r²SCAN+rVV10 predicts that Ba2MnZrS5 (Cmc21) has a distance between the nearest manganese and sulfur atoms of 2.32 Å, a distance between the nearest zirconium and sulfur atoms of 2.47 Å and a distance between the nearest barium and sulfur atoms of 3.04 Å.
r2SCAN meta-GGA predicts that Y3GaO (Pm-3m) has a distance between the nearest yttrium and oxygen atoms of 2.34 Å and a distance between the nearest yttrium and gallium atoms of 3.31 Å.
r2SCAN meta-GGA predicts that monoclinic LiBaGdS3 (#12) has a distance between the nearest lithium and sulfur atoms of 2.60 Å, a distance between the nearest gadolinium and sulfur atoms of 2.76 Å and a distance between the nearest barium and sulfur atoms of 3.07 Å.
r2SCAN meta-GGA gives monoclinic Ag3Au4Zn2 (#12) a distance between the nearest gold and zinc atoms of 2.72 Å, a shortest Ag–Ag distance of 2.81 Å and a distance between the nearest silver and gold atoms of 2.82 Å.
r2SCAN meta-GGA predicts that FrSeF6 (R-3m) has a distance between the nearest selenium and fluorine atoms of 1.83 Å and a distance between the nearest francium and fluorine atoms of 3.20 Å.
r²SCAN+U+rVV10 gives orthorhombic Na5CrBr8 (#65) a distance between the nearest chromium and bromine atoms of 2.54 Å and a distance between the nearest sodium and bromine atoms of 2.87 Å.
r²SCAN+rVV10 predicts that monoclinic LiTl2LaBr6 (#14) has a distance between the nearest lithium and bromine atoms of 2.71 Å, a distance between the nearest lanthanum and bromine atoms of 2.92 Å and a distance between the nearest thallium and bromine atoms of 3.28 Å.
r²SCAN+U gives orthorhombic RbK2PuO5 (#71) a distance between the nearest plutonium and oxygen atoms of 1.93 Å, a distance between the nearest potassium and oxygen atoms of 2.67 Å and a distance between the nearest rubidium and oxygen atoms of 3.13 Å.
r2SCAN meta-GGA predicts that monoclinic La2RuZn6 (#12) has a distance between the nearest ruthenium and zinc atoms of 2.54 Å and a distance between the nearest lanthanum and zinc atoms of 3.08 Å.
r2SCAN meta-GGA predicts that EuRuGe (P4/nmm) has a distance between the nearest ruthenium and germanium atoms of 2.49 Å and a distance between the nearest europium and ruthenium atoms of 3.07 Å.
r2SCAN meta-GGA gives monoclinic Be3(PO4)2·2H2O (#15) a distance between the nearest hydrogen and oxygen atoms of 0.97 Å, a distance between the nearest phosphorus and oxygen atoms of 1.52 Å and a distance between the nearest beryllium and oxygen atoms of 1.58 Å.
r²SCAN+rVV10 gives rhombohedral CsK2LaCl6 (#146) a distance between the nearest lanthanum and chlorine atoms of 2.80 Å, a distance between the nearest potassium and chlorine atoms of 3.03 Å and a distance between the nearest cesium and chlorine atoms of 3.35 Å.
r2SCAN meta-GGA gives hexagonal LaMg6Zn4 (#187) a distance between the nearest magnesium and zinc atoms of 2.63 Å and a distance between the nearest lanthanum and magnesium atoms of 3.48 Å.
r2SCAN meta-GGA gives Mg10Si3O14(OH)4 (Pnnm) a distance between the nearest hydrogen and oxygen atoms of 0.97 Å, a distance between the nearest silicon and oxygen atoms of 1.65 Å and a distance between the nearest magnesium and oxygen atoms of 1.97 Å.
r2SCAN meta-GGA predicts that monoclinic CuNiSe2 (#7) has a distance between the nearest nickel and selenium atoms of 2.38 Å and a distance between the nearest copper and selenium atoms of 2.44 Å.
r²SCAN+rVV10 gives monoclinic Rb2UTe2Se (#12) a distance between the nearest uranium and selenium atoms of 2.86 Å, a distance between the nearest uranium and tellurium atoms of 3.08 Å, a distance between the nearest rubidium and selenium atoms of 3.38 Å and a distance between the nearest rubidium and tellurium atoms of 3.49 Å.